low quartz (silicon(IV) oxide), Cu_Si, charge -1, spin 1, about C2 symmetry, nucleus: Cu with 4 O at 1.81 to 1.82 Å, part of the defect and with the most spin / PBEsol on HSE06 geometries (remark: transition-metal guests' couplings missed their lab check; much of the isotropic part may be the PAW potential's error; the orbital term is left out, and may be large) / copper-63 isotropic hyperfine parameter: -147 MHz
C [Fd-3m], Cu on C's site, charge 0, spin 3/2, about Td symmetry, nucleus: Cu with 4 C at 1.79 Å, part of the defect and with the most spin / r2SCAN on HSE06 geometries (remark: transition-metal guests' couplings missed their lab check; much of the isotropic part may be the PAW potential's error; the orbital term is left out, and may be large) / copper-63 isotropic hyperfine parameter: -157 MHz